First-principles data

Calculations on Cl6 Sr1 Ti1 in No. 1 with HSE06 yield a calculated band gap of 3.40 eV. Calculations on NaLaW2O8 in I-4 with DD-r²SCANH with spin-orbit coupling yield a calculated band gap of 6.95 eV. Experiment gives NaLaW2O8 (I41/a) an optical gap of 4.07 eV (powder, UV absorption spectroscopy). With DD-r²SCANH with spin-orbit coupling, we obtain for NaSbF4 (sodium tetrafluoroantimonate) in No. 13 a calculated band gap of 7.64 eV. With HSE06, we obtain for Na2AlBS4 in C2 a calculated band gap of 4.78 eV. Calculations on ordered Sr0.5Ca0.5TiO3 in No. 63 with HSE06 yield a calculated band gap of 3.60 eV. With HSE06, we obtain for Au1 B1 K4 O3 in No. 187 a calculated band gap of 1.98 eV. With r²SCAN, we obtain for Ba1 Nb1 O6 Sb1 in No. 7 a calculated band gap of 2.44 eV. Calculations on In2O (indium suboxide) in No. 164 with HSE06+D3 yield a calculated band gap of 0.00 eV.